formula & case & functional & remark & sheet deformation energy [eV] \\
\hline
isolated Ga atom on defective free-standing ML 1H-WSe2 (one V_Se, upper Se sublayer) & at the saddle point for penetration through the sheet & r²SCAN+rVV10 & - & 5.77 \\
one Ir atom on free-standing graphene with a single C vacancy whose 3 rim atoms are replaced by N & at the transition state for passing through & r²SCAN+rVV10 & - & 3.02 \\
single palladium adatom on suspended monolayer NbS2 (1H polytype) without defects & at the saddle point for penetration through the sheet & rev-vdW-DF2 & - & 4.57 \\
one Mg atom on free-standing pristine monolayer 1H-TaS2 & at the transition state for passing through & rev-vdW-DF2 & - & 5.61 \\
single Cs atom on free-standing monolayer 1H-MoS2 with a single Mo vacancy & at the saddle point for penetration through the sheet & r²SCAN+rVV10 & - & 2.51 \\
one Pt atom on free-standing pristine monolayer 1T-PtS2 & at the transition state for passing through & r²SCAN+rVV10 & - & 5.51 \\
isolated W atom on defective free-standing ML 1H-MoTe2 (one V_Te, upper Te sublayer) & at the saddle point for penetration through the sheet & r²SCAN+rVV10 & - & 1.05 \\
one iridium atom on an unsupported 1T-phase TiS2 monolayer with one sulfur vacancy on the upper side & at the saddle point for penetration through the sheet & r²SCAN+rVV10 & - & 2.60 \\
Ti adatom on freestanding h-BN (monolayer) with a four-atom pore, made by removing one N and its three neighbours, with all 6 rim atoms replaced by O & at the saddle point for penetration through the sheet & r²SCAN+rVV10 & - & 0.45 \\
single Mn atom on freestanding 1H-MoTe2 monolayer with an Te divacancy formed by removing the top and bottom Te atoms of one column & at the saddle point for penetration through the sheet & r²SCAN+rVV10 & - & 2.35 \\
lone ruthenium adatom on suspended monolayer graphene with a single C vacancy whose 3 bordering atoms are all nitrogen substitutionals & at the saddle point for penetration through the sheet & r²SCAN+rVV10 & - & 2.92 \\
GaSe monolayer, free-standing, with one top-side Se point vacancy and one Au atom & at the saddle point for penetration through the sheet & r²SCAN+rVV10 & the highest hop lies on one face, not in the crossing & 0.96 \\